Simulation summary

rev-vdW-DF2 run on reaction Cu(CH3N(CH3)CH2C(CH3)O)* → Cu* + CH3N(CH3)CH2C(CH3)O* on Al/Cu-terminated θ-CuAl2(101) (remark: the saddle has no imaginary mode on a rigid slab; the barrier may be too low, as DFT didn't follow the whole path; an earlier saddle may be higher) finished: d(Cu–O) at the transition state for the bond being cleaved = 2.30 Å, net Bader charge of the adsorbate at the transition state = -2.08 e, ZPE correction to the forward barrier = -0.01 eV